Calculated properties

an N vacancy near the interface of SiO2 on Si3N4, 5.0 Å into the amorphous Si3N4 from interface 2, at a site bonded to 3 Si by DFT-HSE06 (remark: one site in one model; the glass itself may hold the carrier; not converged with the cell's size; this method missed its lab check) -> (-1/-2) charge transition level above the a-Si<sub>3</sub>N<sub>4</sub> VBM 4.23 eV, E<sub>C</sub> − E<sub>t</sub> (-1/-2, a-Si<sub>3</sub>N<sub>4</sub>) 0.22 eV, (-1/-2) charge transition level above the a-SiO<sub>2</sub> VBM 6.56 eV, E<sub>C</sub> − E<sub>t</sub> (-1/-2, a-SiO<sub>2</sub>) 0.91 eV